Computed values

C4 Nb2 Si1 Ta1 (P3m1, #156), at 4.5 GPa by GGA-PBEsol -> V/N 13 Å³/atom
NbRuSb half-Heusler by PET-OMat-S+D3(BJ) (machine-learned potential) -> V/N 19 Å³/atom
F4 Rb2 Ta1 (Fmmm, #69) by r²SCAN -> V/N 19 Å³/atom
Nb3 Ta4 W1 (P4/mmm, #123) by r²SCAN -> V/N 18 Å³/atom
HfTi2S6 (C2/m) by r2SCAN+D3(BJ) -> V/N 20 Å³/atom
Mg1 O2 Zn1 (P4̄m2, #115) by GGA-PBEsol -> V/N 12 Å³/atom
I1 Mg1 Sb1 Se2 (C2/m, #12), +1.6% uniaxial strain along [100] by MACE-MPA-0 (machine-learned potential) -> V/N 29 Å³/atom
S1 Se1 Sn1 (I4₁md, #109), +1% uniaxial strain along [110] by r²SCAN -> V/N 26 Å³/atom
BaAuGa2Si (I4mm) by MS-PBEl -> V/N 22 Å³/atom
Si7 Zr1 (Fm3̄m, #225) by GGA-PBEsol -> V/N 15 Å³/atom
Al2 Cu2 Ga1 Ni1 Ti3 (Amm2, #38) by r²SCAN -> V/N 14 Å³/atom
Ag1 Au1 In2 Zr8 (C2/m, #12), +3% biaxial strain in the (001) plane by HISS+SOC -> V/N 22 Å³/atom